* gaseous Mn(EtCp), name: (ethylcyclopentadienyl)manganese: ωB97X-D3(BJ) shortest Mn-C distance (center to ligand) 2.385 Å, longest Mn-C distance (center to ligand) 2.395 Å
* amorphous SiO2 with 4.1×10¹⁴ OH/cm², reaction O-H* + Ru(acac)3 → O-Ru(acac)2* + Hacac (Ru(acac)3 = tris(acetylacetonato)ruthenium) at a full inhibitor layer of (dimethylamino)trimethylsilane (bound by SiMe3(NMe2) + H* → SiC3H9* + C2H7N; 2.8 per nm²), less one molecule per cell,, surface cell area 1.45 nm²: rev-vdW-DF2//r2SCAN+rVV10 (remark: not checked against measurements; one patch of a glass that a learned potential made; the slab has a lower form) reaction energy (from the separated reactants to the adsorbed products) 0.36 eV, reaction energy (from the separated reactants to the separated products) 0.63 eV
* gaseous MoO2, name: molybdenum dioxide: ωB97M-V//ωB97X-D3(BJ) Mo 5s share of the extra electron's orbital in the relaxed anion 49 %, Mo 4d share of the extra electron's orbital in the relaxed anion 24 %, O 2p share of the extra electron's orbital in the relaxed anion 11 %, share of the extra electron's orbital in the relaxed anion that lies outside the free atoms' occupied shells 16 %, root-mean-square radius of the extra electron's orbital in the relaxed anion 1.8 Å
* the gas-phase dissociative ionization e⁻ + SiHMe(OEt)2 → SiH(OEt)2 + CH3⁺ + 2 e⁻: CCSD(T)//ωB97X-D3(BJ) (remark: not checked against measurements) thermochemical threshold energy at 0 K 13.87 eV
* slab model of the monoclinic ZrO2 (-111) surface (P21/c, free-standing, 5 cation layers), with 2 adsorbed H2O per face in a 44 Å² surface unit cell: r2SCAN+rVV10 (remark: not checked against measurements) mean cation Bader charge in cation layer 1 (counted from the surface, mean of both faces) 2.67 e, mean cation Bader charge in cation layer 2 (counted from the surface, mean of both faces) 2.68 e, mean cation Bader charge in cation layer 3 (counted from the surface, mean of both faces) 2.68 e
* the reaction Ni(acac)* → Ni* + acac* on Al/Ni-terminated NiAl(110) precovered with 12.8 Al per nm², 0.94 nm² cell, acac: acetylacetonate: optB88-vdW//rev-vdW-DF2 (remark: the same calculation in rev-vdW-DF2 missed its lab check on clean surfaces' barriers; the surface itself rearranges) reverse activation barrier from the separately adsorbed products 1.08 eV
* stepped H-covered Si(001)-(2×1) with SB steps of the nonrebonded type, reaction H* + H* → H2(g) (recombinative desorption) at two neighbouring atoms of a step's edge (Si-H and Si-H), 4.73 nm² supercell: r2SCAN+rVV10 (remark: this method missed its lab check on barriers; a spin crossing wasn't calculated) activation barrier 2.41 eV, overall barrier (largest rise from any state to a later one, desorption included) 2.41 eV
* Si-terminated MoSi2(10-11) slab (hexagonal bulk structure) with MoOBr2 adsorbed: rev-vdW-DF2 zero-point energy change on adsorption 0.04 eV, net Bader charge on the adsorbate -1.38 e, work function change on adsorption (one adsorbate per 1.07 nm²) 0.29 eV, highest harmonic wavenumber of the adsorbate 612 cm-1